Nb5B6 (Cmmm), with the a axis shorter than b / TASK (remark: not checked against measurements) / Sharvin conductance per unit area through the (001) plane: 0.561 ×10¹⁵ S/m² / Sharvin conductance per unit area through the (100) plane: 0.625 ×10¹⁵ S/m² / Sharvin conductance per unit area through the (010) plane: 0.582 ×10¹⁵ S/m² / Sharvin conductance per unit area through the (110) plane: 0.626 ×10¹⁵ S/m² / Sharvin conductance per unit area through the (101) plane: 0.580 ×10¹⁵ S/m² / Sharvin conductance per unit area through the (011) plane: 0.561 ×10¹⁵ S/m²
TaSi₂ (P6₂22, No. 180), interstitial B diffusion, rate-limiting transition state for 3D diffusion, B with 1 Si and 1 Ta neighbors / r2SCAN meta-GGA / net Bader charge of boron: -1.42 e / B Bader volume: 10.8 Å3
the reaction Al(C2H5)3* + CuI* → Al(C2H5)3I* + Cu* on Al/Cu-terminated θ-CuAl2(101) / r²SCAN+rVV10//rev-vdW-DF2 (remark: the same calculation in rev-vdW-DF2 missed its lab check; only an estimate, as no saddle converged) / reaction barrier referenced to the separately adsorbed reactants: 1.45 eV
W in place of an interfacial Ni atom in the NiAl(110)/Ru(0001) coincidence cell, Γ = 1/0.93 atoms/nm², 8:15 interface supercell, twisted by 30°, Ru lattice strained -0.2% and -2.2% / RPBE (remark: the same calculation in r2SCAN missed its lab check; an idealized interface, with no sites tried inside the Ru; the conductor would break within itself first) / solute-induced change in the work of separation per solute atom in the Rice-Wang model, solute on the NiAl side after fracture (negative = embrittling): 0.85 eV
ZB GaAs, Ir substituting for Ga, uncharged / PBEsol (partly with r²SCAN force constants) + T-matrix (remark: not checked against measurements; rough, as its electronic state depends on the k-points; the force constants are rough; sensitive to a small gap between the defect's levels) / lowest phonon scattering resonance frequency (sharp or broad) from phase-shift analysis: 0.94 THz
Si-I, pair made of a substitutional Bi atom and a Si interstitial, charge 0, spin 1/2, about Cs symmetry, nucleus: Si with 4 Si at 2.33 to 2.37 Å, 5.27 Å from the atom with the most spin, mean of 2 alike / r²SCAN on HSE06 geometries (remark: the isotropic part lacks core polarization) / ²⁹Si isotropic hf coupling (Axx + Ayy + Azz)/3: -23.2 MHz / ²⁹Si dipolar hyperfine coupling T (A∥ = a_iso + 2T): -1.57 MHz
zinc-blende InP (F-43m), Be on In's site next to P on In's site, charge +1, Cs symmetry, atom: the defect's Be, with 4 P as neighbours / r2SCAN meta-GGA (remark: further local modes may be missing; the cell may be too small) / Einstein frequency along the stiffest axis (all other atoms fixed): 472 cm-1 / Einstein wavenumber along the intermediate principal axis (all other atoms fixed): 427 cm-1 / lowest vibrational wavenumber from the single-atom partial Hessian (all other atoms frozen): 261 cm-1
clean AlAs(001)-c(4×4)β surface, neutral Ga atom on Al's site, 1.28 nm² surface cell / HSE06-D3(BJ)//r²SCAN+rVV10 (remark: r2SCAN+rVV10 missed its lab check) / E_seg from atomic layer 9 to atomic layer 3 (negative if favourable): -0.06 eV / segregation energy E(atomic layer 5) − E(atomic layer 9): 0.00 eV / segregation energy from the ninth to the seventh atomic layer (negative if favourable): 0.00 eV
amorphous indium-gallium oxide (1:2 In:Ga), Ga atom (bonded to 4 O at 1.83 to 1.89 Å), non-defective cell, melt-quench realization 4 / r²SCAN with semicore states (remark: such values missed their lab check; a learned potential made the glass) / ⁷¹Ga quadrupolar coupling constant C_Q: -20.5 MHz
gas-phase dissociative electron attachment e⁻ + Co(CO)2(NO)(SMe2) → Co(CO)2(SMe2)⁻ + NO / r²SCAN-D4//ωB97X-D3(BJ) (remark: not checked against measurements; the double hybrid and the other functionals disagree) / thermodynamic energy threshold E_thr at 0 K: 1.20 eV
gas-phase e⁻ + BF₃(OC4H8) → BF₃ + [OC4H8]⁺ + 2 e⁻, thf: tetrahydrofuran / CCSD(T)//ωB97X-D3(BJ) (remark: not checked against measurements) / thermodynamic energy threshold E_thr at 0 K: 10.14 eV
adsorbed C₂H₅ on the ruthenium (0001) surface already bearing 1.9 methylcyclopentadienyl groups per square nanometer, surface cell area 1.59 nm² / RPBE//rev-vdW-DF2 (remark: the same calculation in rev-vdW-DF2 missed its lab check on clean surfaces; the clean surface's cell may differ in width) / change in adsorption energy relative to the clean surface (positive = weaker binding): 0.26 eV
hexagonal GaN, K substituting for Ga, spin-3/2 center with charge +1, near-Cs symmetry / PBEsol on HSE06 geometries (remark: a state with opposed spins is lower; the ground state is unsure) / total gallium spin population: 0.00 electrons / total potassium spin population: 0.11 electrons / total nitrogen spin population: 2.89 electrons
GaP (F4̄3m, No. 216), interstitial Zn at the core of the pure-edge Lomer dislocation with Ga core atoms, Burgers vector 1/2⟨110⟩, line along ⟨110⟩, glide plane (001), core structure: 5/7 ring, one defect per 15.4 Å of line / dielectric-dependent r²SCAN hybrid on r²SCAN geometries (remark: the same calculation in r2SCAN missed its lab check in Si; may be much too strong, as the cell's other dislocations add to the shear; the crystal between the cell's cores is strongly sheared) / defect–dislocation binding energy at midgap EF, q = 0 at the core and q = +2 in the bulk, positive for attraction: 1.99 eV
gaseous RhCp(NCMe), name: (acetonitrile)(cyclopentadienyl)rhodium / binary-encounter-Bethe (BEB) theory on Hartree-Fock orbitals with an ωB97M-V threshold (remark: not checked against measurements) / total ionisation cross section σ_ion for 50 eV electrons: 20.3 Å² / total ionisation cross section σ_ion for 70 eV electrons: 21.7 Å² / total ionisation cross section σ_ion for 100 eV electrons: 21.4 Å² / total ionisation cross section σ_ion for 200 eV electrons: 17.3 Å² / total ionisation cross section σ_ion for 500 eV electrons: 10.4 Å² / total ionisation cross section σ_ion for 1000 eV electrons: 6.33 Å²
Zn-site-doped ZnO (P63mc, [Mo]/([Mo]+[Zn]) = 6.25%, N_Mo = 2.6×10²¹ cm⁻³), periodic array of neutral dopants, undoped r2SCAN lattice, site symmetry m, no SOC / LAK on r²SCAN geometries (remark: not checked against measurements; another form is close in energy, and other methods may prefer it) / energy change from undoped to doped crystal for the lowest majority-spin sublevel of the conduction band minimum: -0.374 eV / spectral weight (lowest level of the split CB edge, majority spin): 12 % / energy shift upon doping of the second-lowest majority-spin level of the split conduction band minimum: -0.111 eV / SW of the second-lowest conduction-band-edge sublevel, majority spin: 75 %
uncovered β-Ga₂O₃ (010) surface, ordered monolayer of the phosphonic acid C6H7O3P (R-PO(OH)2 → RPO3H* + H*, R = phenyl, H* on a surface anion) / r²SCAN+rVV10 on rev-vdW-DF2 geometries (remark: not checked against measurements; the uncoated surface has a lower, rebuilt form; a small difference, which magnifies errors; at one density or more, protons moved, so the layer isn't quite the equation's product; at one density or more, includes a rearrangement of the surface) / grafting energy per additional molecule between grafting densities of 1.46 and 2.91 nm⁻² (negative = favourable): -4.2 eV / grafting energy per additional molecule between grafting densities of 2.91 and 4.37 nm⁻² (negative = favourable): -2.3 eV
Pb on Se's site in free-standing monolayer 2H-MoSe2 / r²SCAN+rVV10 (remark: not checked against measurements) / charge-neutral formation energy using fcc lead and solid selenium as chemical-potential references: 2.55 eV
polar orthorhombic ZrO₂ (space group Pca2₁), (101) orientation, -2% biaxial strain, uniform P reversal, SA pathway (O across the cation planes) via Pbcm / HSE06 on r²SCAN+rVV10 geometries (remark: not checked against measurements) / energy barrier for polarization reversal: 142.5 meV per formula unit
reactant complex (RC) of the gas-phase OAT reaction CoCl₂ + N₂O → CoOCl₂ + N₂, 2S + 1 = 4 / ωB97M-V//ωB97X-D3(BJ) (remark: not checked against measurements) / H − H(separated reactants) at 298 K: -27.5 kJ mol⁻¹
amorphous gallium-zinc oxide (1:5 Ga:Zn), Zn atom (bonded to 4 O; 3.74 Å from the defect) at an O vacancy with one H 2.1 Å away (charge -1; as H on metal; the missing O was bonded to 1 Ga and 2 Zn; the metals nearest to the vacant site are Ga at 1.4 Å, Zn at 1.7 Å, Zn at 1.7 Å, Zn at 2.9 Å and Ga at 3.2 Å) / LAK on r²SCAN geometries (remark: such values missed their lab check; a learned potential made the glass; metals trap two of the electrons, and in HSE06 such forms are almost never as stable as charge +1) / ⁶⁷Zn quadrupole coupling constant (C_Q): 32.0 MHz
monoclinic HfO2 (P21/c), Sn on Hf's site next to Ti on Hf's site, charge -1, spin 1/2, about C1 symmetry, nucleus: Hf with 7 O at 2.05 to 2.25 Å, 3.38 Å from the atom with the most spin / HSE06 hybrid DFT (remark: hardly checked against measurements for such a metal; the isotropic part lacks core polarization) / ¹⁷⁷Hf A-tensor eigenvalue of smallest magnitude: 9.32 MHz / ¹⁷⁷Hf principal hyperfine coupling constant (middle by magnitude): 9.82 MHz / largest-magnitude principal value of the ¹⁷⁷Hf hyperfine tensor: 10.3 MHz
gas-phase ligand-exchange reaction Al(CH₃)₂Cl + SiCl(CH₃)₃ → Al(CH₃)Cl₂ + Si(CH₃)₄ / transition-state theory with Eckart tunneling on PW6B95-D3(BJ)//ωB97X-D3(BJ) (remark: not checked against measurements) / log₁₀[k∞(100 °C)/(cm³ molec⁻¹ s⁻¹)]: -26.6 / log₁₀[k∞(200 °C)/(cm³ molec⁻¹ s⁻¹)]: -24.3 / log₁₀[k∞(300 °C)/(cm³ molec⁻¹ s⁻¹)]: -22.7 / log₁₀[k∞(400 °C)/(cm³ molec⁻¹ s⁻¹)]: -21.6
polar Pca2_1 ZrO₂(111) slab between the (0001) faces of two ruthenium electrodes shorted together, 6 cation planes thick, hcp Ru strained to fit the film, abrupt single-domain model, polarization counted from cubic fluorite, with 1/2 O removed and 1/2 F added for each outermost cation at its top interface, polarized toward the top interface / r²SCAN+rVV10 (remark: not checked against measurements) / out-of-plane polarization change ΔPz from cubic fluorite to the film-center structure at zero field: 34.1 μC/cm2 / D (mid-film): 34.6 μC/cm2 / εzz at the film center (relative to bulk at the same in-plane lattice): 0.0 % / bulk-averaged out-of-plane polar cation–anion offset Δz_bulk: 0.17 Å
single Fe atom on freestanding 1T-HfS₂ monolayer with two S vacancies at nearest sites on opposite faces / r²SCAN+rVV10 (remark: this method missed its lab check) / transition-state energy for penetration relative to the free atom: -2.65 eV / ΔETS for passing through the sheet (ref. bulk Fe): 2.23 eV / energy of the penetration transition state referenced to the adatom on the pristine sheet: 0.96 eV
2H-MoSe2 (P63/mmc) with P on 1% of the Se sites (3.2×10²⁰ cm⁻³), bulk layered crystal, periodic array of neutral dopants, at the undoped r2SCAN+rVV10 lattice, no spin-orbit coupling / LAK on r²SCAN+rVV10 geometries (remark: not checked against measurements) / unfolded-band spectral weight at kF: 64 % / P contribution to the band at the Fermi level: 7.2 % / pre-doping band weight on the replaced atom at EF: 0.3 %
amorphous Ga-Zn oxide (Ga:Zn = 2:1), Zn atom (bonded to 4 O; 2.79 Å from the defect) at interstitial H (charge -1; as a hydroxyl; nearest metals Ga at 2.4 Å, Ga at 2.4 Å, Ga at 2.7 Å, Zn at 2.8 Å and Ga at 3.1 Å) / HSE06 on r²SCAN geometries (remark: such values missed their lab check; a learned potential made the glass; metals trap two of the electrons; includes a lasting rearrangement of the glass) / ⁶⁷Zn quadrupole coupling constant (C_Q): 30.8 MHz
thermal (non-plasma) ALD of TiSi₂ on the Si/Ti-terminated C54-TiSi₂(131) surface (lattice axes a < b < c), TiF₄ first, then SiH₂Cl₂, doses: 10 Pa for 2 s then 100 Pa for 10 s, with 5 s purges / a mean-field microkinetic model on optB88-vdW//rev-vdW-DF2 (worse than guessing on published processes) (remark: this model missed its lab check; some by-products' volatility is assumed; saturation is unsure, as dense layers rebuild the surface; no growth of TiSi2; that may be false, as this functional puts deposition too far uphill) / net GPC (Si, 100 °C): 0.00 atoms/nm² / net GPC (Ti, 100 °C): 0.00 atoms/nm² / net GPC (Si, 200 °C): 0.00 atoms/nm² / net GPC (Ti, 200 °C): 0.00 atoms/nm² / net GPC (Si, 300 °C): 0.00 atoms/nm² / net GPC (Ti, 300 °C): 0.00 atoms/nm²
Pca2_1 ZrO₂ (100) slab in vacuum (6 cation layers), polar c axis, 1×2 surface cell (51 Å²), unpassivated, 2 In_Zr + 1 V_O per cell, In in the subsurface (second) cation layer / PBEsol on r²SCAN+rVV10 geometries (remark: the same calculation in r2SCAN+rVV10 missed its lab check; the doped film is only metastable with the dopants in the middle; includes a rearrangement of a face with the dopants in the middle) / In segregation energy from the middle of the slab, negative values favourable: -0.175 eV per In
3C-SiC (F-43m) at a substitutional O doping level of 7.6×10²⁰/cm³ (1.56% of Si sites), ordered neutral dopants, lattice constants fixed at pristine r2SCAN values, dopant site symmetry mm2, SOC neglected / TASK on r²SCAN geometries (remark: not checked against measurements) / O character of the CBM: 0.9 % / CBM spin splitting (minority − majority): -0.013 eV
4H-SiC, W substituting for C, 4H crystal, +2 charged defects at 1E20 cm^-3, W relaxes away from the C h-site, interstitial-like with an adjacent vacancy, no scattering by free electrons or holes, direction-averaged / r²SCAN + T-matrix and Boltzmann transport (remark: this method missed its lab check on dopants that give free carriers; the defect's scattering is probably a little low) / phonon thermal conductivity at room temperature with defect-induced force-constant changes but no mass difference: 149 W/mK
amorphous indium-gallium oxide (1:1 In:Ga), Ga atom (bonded to 4 O; 2.87 Å from the defect) at interstitial H (charge +1; as a hydroxyl; nearest metals In at 2.5 Å, Ga at 2.7 Å, In at 2.7 Å, In at 2.8 Å and Ga at 2.9 Å) / LAK on r²SCAN geometries (remark: such values missed their lab check; a learned potential made the glass) / ⁷¹Ga quadrupolar coupling constant C_Q: 23.2 MHz